Calculated properties

SrPdRuGe2 in F222 by HSE => DOS near E$_F$ (about ±0.4 eV) 0.260 states/eV per atom
Mg8Cu2AlZn in P422, +0.5% uniaxial strain along [001] by GGA-PBEsol => DOS near E$_F$ (about ±0.4 eV) 0.365 states/eV per atom, E(ε) − E(0) 0.069 meV atom⁻¹, applied uniaxial stress (σ > 0 for tension) 0.427 GPa
trigonal In$_5$GaAs$_3$Bi$_3$ in P3m1, No. 156 by r²SCAN => DOS near E$_F$ (about ±0.4 eV) 0.099 states/eV per atom
cubic GaBa$_3$O in Pm$\bar{3}$m, No. 221 by vdW-DF3-opt1 => DOS near E$_F$ (about ±0.4 eV) 0.811 states/eV per atom
MoWRh4Cu2 in Cmmm by vdW-DF3-opt1 => DOS near E$_F$ (about ±0.4 eV) 0.574 states/eV per atom, enthalpy of mixing ΔH$_{mix}$ from the I4/mmm end members WRh$_2$Cu and MoRh$_2$Cu -0.150 meV atom⁻¹
rhombohedral Sn$_6$AuNi$_5$ in R$\bar{3}$, No. 148, -1.5% (0001) biaxial strain by OFR2 => DOS near E$_F$ (about ±0.4 eV) 0.479 states/eV per atom
CaCrOSe in Pmn21, on the lattice of CaCrOS by GGA-PBEsol => DOS near E$_F$ (about ±0.4 eV) 0.549 states/eV per atom, frequency of the highest optical mode at Γ in the computed cell 611.3 cm^-1, maximum spin magnetic moment on a single atom 2.373 Bohr magnetons
rhombohedral Ga$_7$P$_2$N$_2$Sb$_3$ in R3m, No. 160 by GGA-PBEsol => DOS near E$_F$ (about ±0.4 eV) 0.151 states/eV per atom
orthorhombic VZrAs in Fmmm, No. 69 by r2SCAN+D3(BJ)-ATM => DOS near E$_F$ (about ±0.4 eV) 0.544 states/eV per atom
In5NAs4 in Imm2 by GGA-PBEsol => DOS near E$_F$ (about ±0.4 eV) 0.064 states/eV per atom
cubic BiInY$_6$O$_2$ in Fm$\bar{3}$m, No. 225 by HSE => DOS near E$_F$ (about ±0.4 eV) 0.735 states/eV per atom, frequency of the highest optical mode at Γ in the computed cell 359.0 cm^-1, enthalpy of mixing ΔH$_{mix}$ from the Pm$\bar{3}$m end members Y$_3$InO and Y$_3$BiO 5.094 meV atom⁻¹
monoclinic Al$_6$WNbNi$_4$ in C2/m, No. 12, at the lattice parameters of Ti$_4$NbWAl$_6$ by MS-PBEl (remark: doubtful: the average over energy may be far from the value at the Fermi level itself, and can even change the other way) => DOS near E$_F$ (about ±0.4 eV) 0.654 states/eV per atom
E-phase NiTiSi by GGA-PBEsol => DOS near E$_F$ (about ±0.4 eV) 0.533 states/eV per atom, Voigt–Reuss–Hill shear modulus 111.9 GPa, VRH Young's modulus 279.8 GPa, ν$_{VRH}$ 0.250, polycrystalline longitudinal sound velocity 7.596 km/s, transverse sound velocity v$_t$ of the polycrystalline aggregate 4.384 km/s
monoclinic CdPt$_2$Rh in C2/m, No. 12 by r²SCAN => DOS near E$_F$ (about ±0.4 eV) 0.796 states/eV per atom, frequency of the highest optical mode at Γ in the computed cell 213.8 cm^-1
AuCuSn in Imm2 by r²SCAN => DOS near E$_F$ (about ±0.4 eV) 0.324 states/eV per atom, polarization-averaged intraband plasma energy 7.317 eV, directionally averaged resistivity–mean free path product 10.48 10⁻¹⁶ Ω m²
orthorhombic InAgSr in Imm2, No. 44 by HSE12s => DOS near E$_F$ (about ±0.4 eV) 0.471 states/eV per atom